Computed values

HSE06 on r2SCAN+rVV10 geometries predicts that polar orthorhombic (Pca21) Hf0.5Zr0.5O2 with Ge on 3.12% of the cation sites and uncompensated vacancies on 3.12% of the O sites (stress-free, one quasi-random Zr16Hf15GeO62 cell) (remark: not checked against measurements) has a calculated VBM–CBM gap (counting any defect levels) of 2.8 eV. RPBE ΔSCF on r2SCAN+rVV10 geometries predicts that an O atom (in OS; bonded to S, and to Si of the surface) of reacted SOCl2 (split into OS (on Ni and Si) and 2 × Cl (on Si)) on bare NiSi(010), in the setting Pnma, whose b is the shortest axis (coverage 0.89 per nm²) (remark: not checked against measurements; the thin slab distorts; the surface is metastable, as it has a lower form; other products may be lower) has an O 1s core-electron binding energy shift (ΔCEBE) relative to O bound to S in an isolated SOCl2 molecule once the adsorbate-free substrate's work function is added of -3.58 eV. transition-state theory on rev-vdW-DF2//r2SCAN+rVV10 (no better than guessing on published processes) gives the initial uptake of bis(cyclopentadienyl)dihydridomolybdenum after the inhibitor aniline (100 Pa; a layer with a one-molecule gap in each cell wherever it stays) on bare W(110) versus amorphous Si3N4 with 4.3 NH2 and 4.3 NH per nm² (partial pressure of the precursor: 10 Pa) (remark: this method missed its lab check on sticking probabilities; first steps on ideal surfaces, not a film's selectivity; one patch of a glass that a learned potential made; the slab has a lower form; this approach missed its lab check on selectivity; uptake on W(110) may be too high) a log10 uptake rate on W(110) minus log10 uptake rate on Si3N4 at 150 °C of 21.3, a log10 uptake rate on W(110) minus log10 uptake rate on Si3N4 at 250 °C of 18.3 and a log10 uptake rate on W(110) minus log10 uptake rate on Si3N4 at 350 °C of 16.2. LAK on r2SCAN geometries gives a Ga atom (bonded to 5 O at 1.85 to 2.07 Å) (the higher in coupling of 2 such) in amorphous InGaO_x (In/Ga = 1/5) (no defects, quench #1) (remark: such values missed their lab check; a learned potential made the glass) a ⁷¹Ga QCC (C_Q) of -21.6 MHz. r2SCAN+rVV10 predicts that polar orthorhombic (Pca21) ZrO2 with Ca on 3.12% of the cation sites and compensating vacancies on 1.56% of the O sites ((001) film with ε_xx = ε_yy = -2% in the film plane, one quasirandom Zr31CaO63 supercell, monodomain, index 1 for the long axis, index 3 for the polarization direction relative to fluorite) (remark: not checked against measurements) has an elastic stiffness constant C44 of 87 GPa, an elastic stiffness constant C55 of 91 GPa and an elastic stiffness constant C66 of 131 GPa. r2SCAN meta-GGA gives oxygen-deficient m-HfO2, S.G. P21/c, 3.12% of the oxygen sublattice vacant without charge compensation (pseudomorphic to the polar phase's (001) plane biaxially strained by 0%, adopting its own minimum-energy orientation, Hf32O62 cell) (remark: not checked against measurements) a ΔE relative to the polar Pca2_1 film of -44.9 meV per formula unit. ωB97M-V/SMD//B3LYP-D4 gives Ge–Sn bond oxidation by peracetic acid in water (Ge(OH)3–SnH3 cluster model of GeSn) (1 M etchant, +3 explicit H2O, multi-step oxidation) (remark: this method missed its lab check) an E_el(reactant complex) − E_el(separated reactants) of -43.4 kJ/mol, an electronic energy of the first transition state relative to the separated reactants (Sn-O forms and Ge-Sn breaks) of 28.2 kJ/mol, an electronic energy of the intermediate relative to the separated reactants (with the bond broken and nothing in its place) of 2.9 kJ/mol, an electronic energy of the second transition state relative to the separated reactants (Ge-O forms, O-O breaks and H transfer) of 41.8 kJ/mol and an electronic energy of the post-reaction complex with respect to the separated reactants of -417.5 kJ/mol. r2SCAN+rVV10//rev-vdW-DF2 gives V2B3 [No. 63] (remark: not checked against measurements) a harmonic formation enthalpy at 298 K of -0.864 eV per atom. r2SCAN meta-GGA predicts that (111) cleavage with In replacing Au atoms at the fracture plane in Au [No. 225] (In coverage 3.39 atoms nm⁻² or 1 per 4 primitive 1×1 cells, no net cell charge, cleavage through a 2.38 Å interlayer gap) has an ideal work of separation (rigid, fully separated) of 1.499 J m⁻². optB88-vdW//rev-vdW-DF2 gives the reaction SiIOC(CH3)(CHC(CH3)(O))* → SiOC(CH3)(CHC(CH3)(O))* + I* on Si-terminated CoSi2(111) (remark: not checked against measurements) a ΔE_rxn (species adsorbed separately) of 0.15 eV. r2SCAN+rVV10 gives BuSH adsorbed on bare β-Mo2N(001) (coverage 0.69 per nm², intact) (remark: the surface is metastable, as it has a lower form; at best metastable, as a reacted form is lower in r2SCAN+rVV10) a surface distortion energy of 0.15 eV, an adsorbate preparation energy of 0.04 eV, an interaction energy between the deformed adsorbate and the deformed surface of -1.82 eV and a nonlocal correlation contribution to the adsorption energy (dispersion) of -0.54 eV. r2SCAN meta-GGA gives oxygen vacancy near the a-SiO2/a-InGaZnO4 interface (model 2) (5.4 Å into the amorphous SiO2 from interface 1, total charge 0, reaction: Si-Si + NH3 → Si-NH2 + H-Si) (remark: one path at one site in one model; not checked against measurements) a formation energy of the initial state from the neutral site and gas-phase NH3 of -0.49 eV, an apparent reaction barrier measured from the isolated neutral site and gaseous NH3 of 2.02 eV and an energy of the reaction-path end point relative to the neutral site and NH3 at infinite separation of 0.04 eV. scalar-relativistic ωB97M-V gives a pair of neutral H and Y atoms in vacuum (lowest state found, referenced to the free atoms) (remark: not checked against measurements) a pair potential V(r) at r = 1.2 Å of 2.364 eV, a pair potential V(r) at r = 1.3 Å of 0.476 eV, a pair potential V(r) at r = 1.4 Å of -0.840 eV and a pair potential V(r) at r = 1.5 Å of -1.740 eV. RPBE gives Cu [No. 225] ((111)[11-2] shear at a constant hydrostatic pressure of 8 GPa, other stress components relaxed, stress and strain relative to the hydrostatic state) (remark: not checked against measurements) a theoretical strength in shear τ_th (first local maximum of the Cauchy stress) of 2.31 GPa and an engineering shear strain γ_m corresponding to the stress maximum of 14 %. r2SCAN meta-GGA gives an O atom (bonded to 2 Ga and 2 Zn; 2.73 Å from the defect) at interstitial H (charge +1; as a hydroxyl; nearest metals Zn at 2.3 Å, In at 2.5 Å, Zn at 2.6 Å, Ga at 2.6 Å and Zn at 2.8 Å) in InGaZnO4 (amorphous) (remark: not checked against measurements; a learned potential made the glass; without the cell's charged background, about 0.2 eV higher per unit of positive charge; with the core hole its sign may differ) an O 1s BE shift (initial state only) vs. mean O BE of the defect-free film of 0.21 eV and an initial-state contribution to the O 1s binding energy shift, referenced to the same atom with no defect present of -0.04 eV. r2SCAN+rVV10 gives the reaction NH3(g) → NH2* + H* (dissociative adsorption; NH2 goes to the Ga atom and H to the N atom) at two bonded surface atoms (bare Ga and bare N) on clean GaN(10-10) under −3.0% biaxial strain (in-plane supercell area 1.24 nm²) a d(N–Ga) at the TS (bond formed) of 1.97 Å, a d(H–N) at the TS (bond formed) of 1.39 Å, a d(N–H) at the TS (bond cleaved) of 1.28 Å and a lower bound on the magnitude of the imaginary frequency at the transition state of 1403 cm⁻¹.